Computed values

When ZnAg (space group P4/mmm, no. 123) is calculated with LDA, the lowest optical phonon at the zone centre (negative if imaginary) is 164.4 cm⁻¹.